Relaxed structures from a DFT study of these cases:
- Ti on Al's site with added H near the interface of amorphous Al2O3 on amorphous InGaZnO4
- Ti on Al's site near the interface of amorphous Al2O3 on amorphous InGaZnO4

They can include metastable forms and reference structures, such as a clean host or a free molecule. Learned potentials proposed many of the starting structures, and made any amorphous part.

A periodic cell (Al51Ga20HIn20O158TiZn20, charge +2), relaxed in r2SCAN:
271
Lattice="11 0 0 0 11 0 0 0 25.6374" pbc="T T T"
O 7.572 9.489 0.233
Ga 8.299 3.759 0.322
O 0.277 9.922 0.252
In 2.578 3.946 0.519
Zn 6.942 0.262 0.677
Zn 3.548 0.537 0.674
O 5.698 7.192 0.666
Ga 5.693 5.305 1.089
O 8.971 5.333 1.108
In 3.573 7.512 1.09
In 9.41 9.092 1.057
O 5.857 3.232 1.187
In 10.952 6.143 1.171
O 1.39 7.724 1.152
O 3.84 5.385 1.346
O 9.088 2.661 1.61
Zn 10.991 2.899 1.647
O 3.345 9.826 1.624
O 3.107 2.19 1.668
O 0.423 0.975 1.754
Zn 1.466 9.649 1.846
O 0.942 4.473 2.199
O 5.839 0.288 2.372
O 9.654 7.551 2.544
O 8.806 10.604 2.473
Ga 5.793 2.122 2.583
O 6.392 5.554 2.883
Zn 8.453 5.824 2.959
Ga 10.378 0.307 3.093
O 4.291 7.699 3.109
Ga 2.851 2.005 3.459
Zn 8.854 2.878 3.503
O 0.418 9.739 3.517
In 4.271 9.879 3.515
O 7.155 2.106 3.847
O 1.043 6.705 3.757
O 4.601 2.684 3.922
Zn 4.988 4.691 3.979
Ga 1.348 4.862 3.993
Ga 10.741 7.996 3.975
In 7.366 10.913 4.109
O 2.933 0.368 4.254
O 9.382 4.544 4.255
Zn 2.86 7.124 4.272
In 6.022 7.313 4.306
O 1.656 3.005 4.383
O 10.117 1.471 4.5
O 6.021 9.379 4.493
O 3.223 5.197 4.618
O 7.936 6.884 4.975
Zn 1.598 10.173 5.073
O 2.958 8.818 5.169
Ga 5.753 2.424 5.498
O 8.752 10.053 5.46
O 6.189 4.237 5.563
Zn 0.157 2.928 5.667
O 10.668 8.158 5.787
O 0.873 4.886 5.94
In 8.3 4.984 5.942
O 6.6 0.887 5.954
O 5.117 6.81 6.193
In 2.818 4.057 6.421
In 9.761 0.53 6.457
In 8.657 8.222 6.539
O 4.193 2.381 6.652
Zn 0.317 6.544 6.7
O 0.805 10.738 6.769
In 3.873 8.252 6.96
Zn 2.802 0.897 7.083
O 9.773 2.61 7.062
O 1.558 2.496 7.194
O 9.435 6.308 7.332
O 4.178 10.351 7.347
Zn 5.727 5.343 7.362
O 1.725 7.676 7.633
In 6.369 10.787 7.655
O 7.491 4.456 7.818
O 7.071 8.788 7.787
Ga 0.773 9.279 7.919
O 8.448 0.408 8.133
O 4.037 4.556 8.144
In 8.102 2.548 8.498
Ga 4.418 2.641 8.595
O 6.1 1.852 8.676
In 0.26 2.996 8.775
O 10.125 9.054 8.766
Zn 8.736 5.542 8.978
O 3.349 1.093 9.119
O 4.245 8.239 9.068
Ga 3.899 10.136 9.26
O 1.962 9.713 9.368
O 5.992 6.002 9.453
Zn 2.124 7.618 9.602
In 6.363 8.114 9.631
O 10.959 1.14 9.675
O 9.469 3.809 9.66
O 5.738 10.313 9.847
O 1.651 3.891 10.028
In 9.386 10.867 9.959
Zn 1.682 0.494 10.099
Ga 4.396 5.233 10.061
O 8.304 7.045 10.245
Ga 9.945 7.936 10.342
O 4.471 3.372 10.393
O 0.389 6.864 10.403
Zn 6.158 1.204 10.544
O 8.101 1.474 10.572
O 3.056 6.385 10.71
Ga 2.845 3.007 11.216
Zn 7.013 5.654 11.261
O 9.754 9.425 11.459
In 1.102 5.283 11.596
O 2.235 1.368 11.705
In 9.169 2.833 11.668
O 3.484 9.311 11.729
O 5.192 5.75 11.926
Ga 4.227 7.405 11.89
O 5.981 8.312 11.985
O 5.24 1.107 12.191
O 10.966 3.446 12.336
O 8.1 4.551 12.335
Zn 5.153 10.207 12.277
O 2.678 4.196 12.599
O 10.195 0.78 12.819
Ga 0.95 1.423 12.974
H 8.382 6.791 13.177
Ga 10.509 9.867 13.168
O 0.673 8.36 13.349
Ga 2.437 9.107 13.263
Zn 4.271 4.802 13.423
O 3.342 7.372 13.474
Ga 5.913 1.927 13.639
O 0.31 5.655 13.562
O 7.799 2.12 13.664
O 8.306 7.496 13.838
Ga 6.641 8.332 13.775
O 1.427 10.723 13.799
O 5.821 3.726 13.896
Al 7.673 3.976 13.975
Al 0.029 3.993 14.117
O 6.291 10.109 14.059
O 0.931 2.478 14.399
Al 0.602 7.048 14.544
O 9.567 9.996 14.743
O 9.368 3.766 14.819
In 9.272 1.113 14.878
O 7.318 5.418 15.008
O 3.169 9.288 15.047
O 5.296 1.416 15.345
O 4.082 5.682 15.312
Al 3.633 7.518 15.299
O 5.716 7.574 15.271
O 1.946 6.778 15.612
Al 1.965 10.469 15.568
Al 6.168 10.897 15.649
O 10.264 7.314 15.693
O 3.05 3.412 15.827
Al 5.742 5.677 15.856
Ti 8.56 6.575 15.869
O 0.631 4.292 16.004
Al 1.407 2.527 16.112
Al 2.417 5.071 16.052
O 7.776 0.345 16.234
Al 9.898 9.054 16.242
O 2.259 1 16.288
Al 4.572 2.739 16.395
O 8.179 8.339 16.404
O 0.586 9.667 16.354
O 10.523 1.895 16.513
Al 9.798 3.587 16.664
O 5.7 4.104 16.789
O 5.518 9.746 16.795
Al 6.478 8.231 16.952
O 8.926 5.181 17.098
O 8.059 2.828 17.225
O 6.72 6.395 17.3
O 3.928 7.67 17.279
Al 7.267 4.342 17.596
O 2.778 10.203 17.738
Al 7.856 1.174 17.794
O 2.478 5.244 17.82
O 4.291 1.938 17.924
Al 4.202 9.31 17.878
O 1.531 2.607 18.045
Al 1.065 9.62 18.066
Al 2.643 1.066 18.152
Al 2.725 6.885 18.359
O 10.153 9.126 18.395
O 10.297 3.549 18.484
Al 10.864 1.811 18.633
O 1.369 7.974 18.559
O 6.46 0.531 18.655
O 9.3 0.832 18.745
Al 1.155 4.324 18.665
O 6.712 8.479 18.715
O 0.86 0.228 18.81
O 0.113 5.763 18.882
Al 7.22 6.785 19.167
Al 10.703 7.455 19.25
O 7.495 4.779 19.296
Al 9.461 5.065 19.25
O 8.955 6.864 19.314
Al 5.107 1.527 19.485
Al 9.475 10.304 19.613
O 4.552 9.346 19.653
Al 6.37 9.97 19.812
O 3.327 0.917 19.903
O 3.457 6.738 19.955
O 5.943 6.382 20.338
O 0.435 1.94 20.429
O 6.002 2.818 20.448
O 1.877 4.255 20.35
O 8 10.154 20.489
Al 0.973 0.219 20.703
Al 6.136 4.629 20.816
Al 4.845 7.765 20.765
O 2.067 9.774 20.835
O 5.563 0.364 20.887
O 9.771 4.726 20.958
O 0.109 7.5 20.98
O 10.454 10.352 21.038
Al 3.752 10.49 20.959
Al 2.944 5.484 21.084
Al 1.286 3.007 21.487
O 6.21 8.777 21.458
O 4.372 4.576 21.648
Al 6.601 1.67 21.833
Al 0.051 5.81 21.828
Al 1.661 8.195 21.775
O 3.609 8.254 22.016
Al 7.597 9.622 22.136
O 1.815 6.301 22.163
O 8.267 2.355 22.261
O 7.188 4.871 22.307
Al 8.875 4.21 22.413
O 0.989 0.489 22.512
O 2.682 2.469 22.51
O 0.432 3.993 22.645
O 3.861 10.943 22.766
Al 4.133 3.376 22.937
Al 10.606 10.251 22.854
O 6.983 0.107 23.002
O 9.067 9.09 22.986
O 5.606 2.41 23.133
O 9.777 5.961 23.094
Al 2.456 0.861 23.308
O 0.769 8.877 23.275
O 5.023 6.448 23.596
Al 4.14 7.918 23.647
Al 6.578 5.771 23.723
Al 5.346 10.837 23.749
Al 9.273 7.479 23.777
Al 8.715 1.737 23.882
O 10.006 0.54 24.184
O 9.319 3.556 24.218
O 7.576 7.18 24.206
Al 0.11 3.942 24.345
O 5.356 9.132 24.258
O 4.058 3.481 24.704
O 2.825 8.057 24.781
O 2.142 0.533 24.967
Al 5.717 2.655 25.031
Al 1.043 8.407 25.019
O 6.693 4.616 25.106
O 5.2 0.818 25.24
O 7.505 1.962 25.185
O 1.004 5.155 25.229
O 10.271 7.673 25.236
Al 6.553 8.234 25.215
O 0.592 2.582 25.357
Al 0.441 0.75 25.512

A periodic cell (Al51Ga20HIn20O158TiZn20, charge +2), relaxed in r2SCAN:
271
Lattice="11 0 0 0 11 0 0 0 25.6374" pbc="T T T"
O 7.563 9.489 0.228
O 0.279 9.918 0.229
Ga 8.299 3.746 0.323
In 2.575 3.954 0.517
Zn 6.947 0.264 0.693
Zn 3.557 0.546 0.693
O 5.704 7.192 0.685
In 9.404 9.1 1.048
Ga 5.692 5.302 1.086
O 8.964 5.323 1.109
In 3.576 7.515 1.089
O 5.846 3.234 1.178
In 10.941 6.146 1.175
O 1.391 7.723 1.151
O 3.839 5.387 1.349
O 9.094 2.653 1.61
Zn 0 2.9 1.648
O 3.334 9.838 1.641
O 0.416 0.97 1.745
O 3.112 2.2 1.677
Zn 1.454 9.655 1.832
O 0.933 4.489 2.192
O 5.82 0.301 2.377
O 9.64 7.556 2.537
O 8.78 10.616 2.457
Ga 5.765 2.136 2.579
O 6.387 5.557 2.881
Zn 8.441 5.827 2.956
Ga 10.354 0.319 3.078
O 4.28 7.708 3.112
Ga 2.846 2.025 3.468
Zn 8.843 2.892 3.497
O 0.395 9.749 3.499
In 4.244 9.895 3.531
O 7.136 2.132 3.834
O 1.027 6.716 3.762
O 4.592 2.711 3.926
Zn 4.974 4.714 3.976
Ga 1.334 4.876 3.99
Ga 10.723 8.007 3.967
In 7.345 10.933 4.104
O 2.927 0.405 4.301
O 1.616 3.021 4.341
O 9.378 4.553 4.259
Zn 2.846 7.136 4.268
In 6.012 7.33 4.298
O 10.084 1.473 4.49
O 5.999 9.399 4.503
O 3.208 5.21 4.617
O 7.922 6.894 4.964
O 2.926 8.848 5.142
Zn 1.554 10.199 5.06
Ga 5.776 2.465 5.488
O 8.719 10.068 5.458
Zn 0.139 2.924 5.624
O 6.191 4.28 5.56
O 10.643 8.176 5.774
In 8.288 4.996 5.944
O 6.635 0.935 5.955
O 0.868 4.898 5.953
O 5.094 6.843 6.185
In 2.816 4.098 6.437
In 9.715 0.542 6.467
In 8.63 8.235 6.519
O 4.217 2.429 6.638
Zn 0.313 6.571 6.688
O 0.747 10.76 6.74
In 3.864 8.313 6.925
Zn 2.844 0.939 6.989
O 9.756 2.629 7.04
O 1.567 2.474 7.107
O 9.426 6.335 7.323
O 4.177 10.426 7.299
Zn 5.711 5.393 7.382
O 1.711 7.728 7.609
In 6.394 10.836 7.655
O 7.477 4.472 7.83
O 7.046 8.822 7.761
Ga 0.751 9.323 7.9
O 8.454 0.437 8.187
O 4.034 4.582 8.152
In 8.108 2.577 8.539
Ga 4.439 2.684 8.575
O 6.107 1.872 8.669
In 0.265 2.968 8.68
O 10.111 9.14 8.772
Zn 8.727 5.545 8.96
O 4.207 8.334 9.027
O 3.337 1.158 9.135
Ga 3.895 10.243 9.204
O 1.963 9.78 9.323
O 5.955 6.082 9.435
O 9.539 3.847 9.631
Zn 2.197 7.734 9.575
In 6.307 8.183 9.601
O 10.931 1.172 9.685
O 5.728 10.364 9.826
O 1.676 3.812 9.924
Zn 1.643 0.502 10.108
Ga 4.447 5.242 10.137
In 9.356 10.935 10.07
O 8.294 7.069 10.17
Ga 9.924 7.957 10.238
O 4.514 3.368 10.383
O 0.434 6.981 10.363
Zn 6.17 1.269 10.558
O 8.109 1.587 10.615
O 3.082 6.444 10.683
Ga 2.862 2.92 11.136
Zn 7.045 5.907 11.29
In 1.242 5.343 11.365
O 9.632 9.349 11.479
O 2.144 1.358 11.729
In 9.332 2.97 11.652
O 3.428 9.309 11.77
O 5.186 5.816 11.954
Ga 4.199 7.459 11.955
O 5.97 8.345 11.988
O 5.269 1.078 12.204
O 7.927 4.489 12.181
Zn 5.119 10.195 12.306
O 2.688 4.209 12.395
O 10.845 4.192 12.383
O 10.079 1.227 12.738
Ga 0.914 1.257 13.076
Ga 9.844 8.85 13.275
Ga 2.342 9.142 13.294
Zn 4.071 4.921 13.422
H 9.35 5.3 13.432
O 0.609 8.149 13.423
O 3.287 7.419 13.543
Ga 5.838 1.888 13.697
O 5.503 3.673 13.749
Al 7.211 4.099 13.722
O 8.438 7.603 13.65
Ga 6.749 8.35 13.767
O 7.712 2.371 13.938
O 1.462 10.712 13.893
O 6.339 10.142 14.047
Al 0.236 4.216 14.161
O 0.915 2.591 14.287
O 1.407 5.495 14.316
O 9.611 5.105 14.351
In 9.193 1 14.729
O 9.572 9.929 14.719
O 7.144 5.467 14.831
Al 0.865 7.08 14.825
O 3.229 9.368 15.053
O 5.729 7.622 15.242
O 4.061 5.742 15.292
O 5.228 1.385 15.381
Al 3.746 7.64 15.356
Ti 8.677 6.444 15.607
Al 1.975 10.465 15.639
O 10.359 7.32 15.715
Al 6.161 10.886 15.655
O 2.94 3.438 15.821
Al 2.407 5.156 15.919
Al 5.702 5.705 15.872
Al 1.275 2.525 16.073
O 2.104 7.086 16.052
O 7.78 0.301 16.22
O 0.353 4.154 16.166
O 2.171 1.035 16.312
O 10.343 1.878 16.272
O 8.207 8.184 16.346
Al 9.876 9.014 16.294
Al 4.471 2.748 16.383
O 0.556 9.684 16.393
O 5.669 4.069 16.701
O 5.565 9.742 16.807
Al 9.756 3.474 16.868
O 8.832 5.072 16.89
Al 6.505 8.183 16.945
O 8.011 2.795 17.271
O 6.628 6.33 17.333
O 4.112 7.696 17.325
Al 7.213 4.334 17.561
O 2.455 5.214 17.738
O 2.769 10.195 17.703
Al 7.868 1.128 17.782
O 4.234 1.958 17.931
Al 4.238 9.348 17.882
O 1.407 2.562 18.077
Al 1.049 9.6 18.094
Al 2.596 1.071 18.163
Al 2.71 6.905 18.172
O 10.121 9.086 18.404
O 10.179 3.453 18.619
Al 1.165 4.325 18.603
O 1.351 7.959 18.593
O 6.454 0.522 18.651
O 6.769 8.473 18.708
O 9.32 0.793 18.753
O 0.049 5.693 18.832
O 0.861 0.197 18.881
Al 10.858 1.788 18.867
Al 7.207 6.754 19.133
Al 10.69 7.396 19.24
O 7.498 4.744 19.274
Al 9.422 5.015 19.35
O 8.942 6.804 19.329
Al 5.098 1.522 19.472
O 4.568 9.359 19.647
Al 9.477 10.26 19.634
O 3.442 6.735 19.842
Al 6.386 9.953 19.81
O 3.318 0.9 19.903
O 1.88 4.234 20.3
O 5.938 6.363 20.322
O 5.984 2.812 20.444
O 8.001 10.168 20.512
O 0.449 1.891 20.564
Al 4.827 7.746 20.703
Al 0.998 0.156 20.771
Al 6.115 4.619 20.81
O 5.559 0.363 20.886
O 2.098 9.734 20.852
O 9.777 4.686 21.027
Al 2.946 5.496 20.991
O 0.093 7.447 20.974
Al 3.777 10.486 20.963
O 10.463 10.309 21.059
O 6.204 8.762 21.436
Al 1.337 3.032 21.501
O 4.352 4.579 21.622
Al 6.58 1.661 21.832
Al 1.666 8.148 21.756
Al 0.063 5.785 21.871
O 3.623 8.184 21.994
O 1.836 6.278 22.123
Al 7.581 9.604 22.144
O 8.247 2.34 22.265
O 7.171 4.864 22.305
Al 8.838 4.182 22.446
O 2.704 2.434 22.506
O 1.013 0.395 22.572
O 0.509 4.017 22.667
O 3.873 10.913 22.774
Al 4.129 3.392 22.933
Al 10.6 10.202 22.88
O 6.975 0.095 23.011
O 9.052 9.07 22.998
O 5.603 2.423 23.131
O 9.79 5.94 23.137
Al 2.478 0.838 23.328
O 0.75 8.802 23.267
O 5.007 6.403 23.646
Al 4.141 7.881 23.635
Al 6.573 5.759 23.73
Al 9.271 7.464 23.791
Al 5.349 10.81 23.765
Al 8.701 1.708 23.88
O 9.997 0.523 24.186
O 9.324 3.535 24.206
O 7.57 7.166 24.208
O 5.358 9.101 24.248
Al 0.111 3.95 24.347
O 4.051 3.481 24.702
O 2.832 8.054 24.777
O 2.158 0.545 24.991
Al 5.711 2.651 25.025
Al 1.046 8.385 25.018
O 6.704 4.603 25.106
O 5.201 0.81 25.241
O 7.503 1.956 25.189
O 1 5.166 25.234
Al 6.552 8.222 25.221
O 10.259 7.67 25.254
O 0.591 2.586 25.354
Al 0.444 0.751 25.503

A periodic cell (Al51Ga20HIn20O158TiZn20, charge +2), relaxed in r2SCAN:
271
Lattice="11 0 0 0 11 0 0 0 25.6374" pbc="T T T"
O 7.591 9.498 0.227
Ga 8.303 3.76 0.344
O 0.297 9.931 0.253
In 2.59 3.959 0.519
Zn 6.994 0.273 0.717
Zn 3.59 0.538 0.705
O 5.71 7.192 0.66
Ga 5.707 5.31 1.089
O 8.978 5.334 1.121
In 3.587 7.518 1.092
In 9.424 9.104 1.065
O 5.891 3.246 1.18
In 10.956 6.162 1.209
O 1.405 7.733 1.157
O 3.855 5.39 1.347
O 9.1 2.658 1.618
O 3.349 9.818 1.616
O 3.125 2.209 1.653
Zn -0.001 2.905 1.665
O 0.435 0.983 1.765
Zn 1.471 9.655 1.862
O 0.936 4.483 2.201
O 5.819 0.295 2.36
O 8.777 10.639 2.441
Ga 5.768 2.13 2.569
O 9.631 7.566 2.556
O 6.39 5.569 2.88
Zn 8.441 5.834 2.971
Ga 10.354 0.324 3.079
O 4.286 7.703 3.108
Ga 2.835 2.029 3.44
Zn 8.825 2.898 3.505
O 0.376 9.745 3.505
In 4.262 9.886 3.51
O 1.01 6.724 3.734
O 7.134 2.113 3.823
O 4.58 2.708 3.892
Zn 4.955 4.717 3.962
Ga 1.319 4.882 3.99
Ga 10.709 8.007 4
In 7.355 10.929 4.11
O 2.909 0.378 4.194
O 9.344 4.553 4.277
Zn 2.836 7.136 4.255
In 6.015 7.328 4.305
O 1.629 3.014 4.361
O 10.078 1.474 4.487
O 6.009 9.397 4.491
O 3.181 5.212 4.587
O 7.921 6.901 4.989
Zn 1.575 10.219 5.031
O 2.92 8.847 5.129
O 8.744 10.047 5.447
Ga 5.729 2.437 5.471
O 6.146 4.254 5.532
Zn 0.088 2.938 5.614
O 10.643 8.14 5.813
O 6.605 0.912 5.932
O 0.816 4.883 5.916
In 8.232 4.994 5.957
O 5.069 6.842 6.159
In 2.765 4.03 6.37
In 9.727 0.53 6.462
O 4.144 2.324 6.566
In 8.63 8.236 6.567
Zn 0.247 6.508 6.735
O 0.772 10.739 6.725
In 3.826 8.283 6.919
Zn 2.737 0.912 7.049
O 9.704 2.611 7.024
O 1.481 2.465 7.117
O 4.129 10.402 7.315
Zn 5.609 5.374 7.375
O 9.357 6.31 7.39
O 1.709 7.653 7.6
In 6.317 10.819 7.63
O 7.389 4.422 7.799
O 7.007 8.824 7.771
Ga 0.747 9.249 7.835
O 3.959 4.498 8.036
O 8.395 0.402 8.134
In 8.053 2.541 8.48
Ga 4.395 2.691 8.488
O 6.048 1.827 8.605
O 10.071 9.063 8.645
In 0.205 3.003 8.701
Zn 8.512 5.505 9.012
O 4.152 8.314 9.022
O 3.285 1.171 9.135
Ga 3.827 10.217 9.213
O 5.887 6.062 9.324
O 1.907 9.745 9.296
O 10.841 1.157 9.633
O 9.426 3.812 9.604
Zn 2.216 7.633 9.567
In 6.246 8.107 9.561
O 1.656 3.809 9.917
O 5.642 10.342 9.887
In 9.272 10.901 9.984
Zn 1.543 0.468 10.055
Ga 9.935 7.891 10.119
O 8.26 7.058 10.219
O 4.568 3.334 10.33
Ga 4.618 5.211 10.344
O 0.446 6.929 10.344
Zn 6.059 1.374 10.524
O 8.02 1.536 10.591
O 3.158 6.4 10.738
Ga 2.867 2.859 11.034
O 9.594 9.321 11.328
In 1.266 5.311 11.454
In 9.241 2.901 11.604
O 2.106 1.316 11.657
O 3.419 9.302 11.745
Zn 7.322 6.308 11.838
Ga 4.188 7.453 11.989
O 5.955 8.358 12.02
O 5.319 5.853 12.054
Zn 5.151 10.204 12.054
O 5.21 1.08 12.195
O 10.831 3.965 12.261
O 2.82 4.126 12.321
O 7.95 4.521 12.267
O 10.077 1.191 12.754
Ga 0.917 1.279 13.038
Ga 9.807 8.86 13.098
O 0.61 8.318 13.272
Ga 2.364 9.236 13.28
H 9.219 4.98 13.42
O 8.329 7.572 13.442
Zn 4.074 4.865 13.464
O 3.251 7.441 13.552
Ga 5.8 1.803 13.714
Al 7.167 4.03 13.745
O 1.155 5.621 13.659
O 5.474 3.602 13.818
Ga 6.69 8.433 13.813
O 7.669 2.304 13.905
O 1.512 10.787 13.934
Al 0.25 4.18 14.006
O 6.373 10.208 14.098
O 1.05 2.627 14.227
O 9.566 4.894 14.344
Al 0.881 7.074 14.509
O 9.507 9.916 14.551
In 9.191 1.015 14.697
O 7.135 5.441 14.834
O 3.151 9.318 15.109
O 4.048 5.721 15.316
O 5.729 7.617 15.271
O 5.26 1.372 15.446
O 10.348 7.312 15.399
Al 3.652 7.586 15.363
Ti 8.716 6.37 15.504
Al 1.949 10.47 15.683
Al 6.208 10.894 15.723
O 1.981 6.896 15.842
O 2.999 3.446 15.856
Al 5.699 5.727 15.893
Al 1.337 2.561 16.01
O 0.559 4.3 16.031
Al 9.883 8.976 16.021
Al 2.389 5.119 16.077
O 7.855 0.295 16.249
O 10.403 2.02 16.15
O 2.15 1.048 16.341
O 8.262 8.145 16.269
Al 4.525 2.753 16.412
O 0.466 9.701 16.407
O 5.699 4.088 16.735
Al 9.824 3.557 16.819
O 5.579 9.711 16.829
O 8.899 5.138 16.875
Al 6.584 8.185 16.942
O 8.074 2.842 17.227
O 3.983 7.674 17.308
O 6.641 6.341 17.356
Al 7.254 4.366 17.563
O 2.733 10.189 17.691
Al 7.916 1.179 17.786
O 2.506 5.234 17.852
Al 4.202 9.328 17.855
O 4.239 1.966 17.953
O 1.431 2.614 18.088
Al 0.986 9.601 18.128
Al 2.592 1.08 18.177
Al 2.747 6.898 18.347
O 6.487 0.561 18.627
O 10.225 3.504 18.576
O 1.378 7.953 18.585
O 10.202 9.099 18.606
Al 1.209 4.34 18.709
O 6.842 8.486 18.699
O 9.363 0.847 18.757
O 0.884 0.24 18.891
Al 10.897 1.835 18.882
O 0.096 5.715 18.896
Al 7.247 6.768 19.151
O 7.551 4.746 19.276
Al 10.715 7.429 19.307
Al 9.464 5.031 19.391
O 8.976 6.804 19.375
Al 5.112 1.524 19.481
O 4.592 9.341 19.621
Al 9.505 10.322 19.685
Al 6.411 9.967 19.788
O 3.326 0.889 19.916
O 3.482 6.743 19.954
O 5.971 6.365 20.323
O 1.917 4.261 20.385
O 6.014 2.813 20.45
O 8.009 10.226 20.519
O 0.477 1.94 20.574
Al 4.88 7.759 20.749
Al 1.027 0.194 20.788
Al 6.147 4.619 20.823
O 5.578 0.355 20.869
O 2.093 9.744 20.855
O 0.144 7.446 21.03
Al 3.79 10.463 20.972
O 9.83 4.67 21.055
Al 2.989 5.504 21.102
O 10.468 10.402 21.116
O 6.254 8.766 21.424
Al 1.363 3.036 21.562
O 4.402 4.574 21.653
Al 6.615 1.655 21.835
Al 1.691 8.18 21.804
Al 0.11 5.791 21.923
O 3.663 8.273 22.009
Al 7.614 9.625 22.144
O 1.885 6.313 22.209
O 8.277 2.35 22.276
O 7.203 4.877 22.309
O 2.743 2.448 22.534
Al 8.864 4.195 22.467
O 1.053 0.443 22.584
O 0.552 4.043 22.715
O 3.905 10.933 22.779
Al 10.627 10.247 22.912
O 6.994 0.104 23.007
Al 4.175 3.385 22.955
O 9.079 9.088 23.003
O 5.64 2.415 23.139
O 9.805 5.953 23.151
O 0.779 8.851 23.295
Al 2.518 0.851 23.352
O 5.033 6.438 23.584
Al 4.164 7.915 23.649
Al 6.591 5.778 23.728
Al 9.29 7.482 23.801
Al 5.377 10.831 23.777
Al 8.734 1.73 23.895
O 10.028 0.545 24.205
O 9.346 3.548 24.221
O 7.588 7.183 24.208
O 5.383 9.123 24.257
Al 0.125 3.966 24.387
O 4.09 3.495 24.713
O 2.846 8.057 24.779
O 2.183 0.547 25.007
Al 5.742 2.655 25.036
Al 1.063 8.402 25.039
O 6.719 4.619 25.1
O 5.227 0.824 25.25
O 7.529 1.963 25.195
Al 6.576 8.238 25.226
O 1.013 5.185 25.262
O 10.278 7.684 25.262
O 0.617 2.596 25.374
Al 0.476 0.761 25.53
